Simulation summary

Al6P3AsSb2 in P3m1, Hg_Al defect (site 4 of 6), 1 out of 18
functional: PBEsol+D3(BJ)
calculated gap between filled and empty levels: 0.000 eV

TiMnIrGe in F-43m, neutral v_Ir defect, cell size N_atoms = 32
functional: r²SCAN+rVV10
remark: doubtful
calculated gap between filled and empty levels: 0.032 eV

In6PAsSb4 in P1, Sn_Sb defect (site 3 of 4), 1 out of 8
functional: hybrid DFT (HSE06)
calculated gap between filled and empty levels: 0.000 eV

HfGeO4 in I41/a, Ir substituting for Ge, 12.5% Ir
functional: optB88-vdW
calculated gap between filled and empty levels: 0.176 eV

InAlPAs in P-4m2, neutral Al_As defect, cell size N_atoms = 32
functional: MS-B86bl
calculated gap between filled and empty levels: 0.000 eV

PdSnS4 in P2/m, Ag_Pd defect, dopant: Ag, 12.5%
functional: HSE06+D3(BJ)
calculated gap between filled and empty levels: 0.000 eV

CuPN2 in I-42d, Te_P defect, 1 out of 8
functional: hybrid DFT (HSE06)
calculated gap between filled and empty levels: 1.011 eV
net spin moment of the cell: 1 μB
largest spin moment on one atom: 0.158 μB

21R-SiC, In_Si defect (site 5 of 7), dopant: In, 14.3%
functional: hybrid DFT (HSE06)
calculated gap between filled and empty levels: 0.000 eV

InGa3P3Sb in P3m1, Mg substituting for Ga (next to 1 P and 3 Sb), 1 in 12
functional: DFT (PBEsol)
remark: doubtful: the moment doesn't fit the electron count, so bands are partly filled on this k-mesh
calculated gap between filled and empty levels: 0.000 eV

Pb4Sn2Se5Te in P3m1, neutral Pb vacancy (site 2 of 4), 36-atom cell
functional: DFT (PBEsol)
calculated gap between filled and empty levels: 0.000 eV

Ga2AlNP2 in Cm, neutral v_P defect (site 3 of 4), cell size N_atoms = 36
functional: DFT (PBEsol)
calculated gap between filled and empty levels: 0.000 eV

CdHg5Te6 in P3m1, neutral Te vacancy (site 5 of 6), 36-atom cell
functional: OFR2
calculated gap between filled and empty levels: 0.000 eV